DFT (r2SCAN) run on corundum (Al2O3), nitrogen–nitrogen defect pair (NO–NO), charge 0, atom: N with 1 N at 1.72 Å and 4 Al at 1.89 to 2.18 Å, part of the defect finished: ground-state Bader charge of N = -1.62 e
r2SCAN on r2SCAN+rVV10 geometries run on bare TiN(100), surface N atom (bonded to 5 Ti, and to C of the adsorbate; 0.1 Å below the adsorbate-free surface's top heavy atom) beside intact adsorbed CO2, coverage 0.86 per nm² finished: ground-state Bader charge of N = -1.66 e, Bader charge on N in the core-hole state, including the charge of the hole = -1.41 e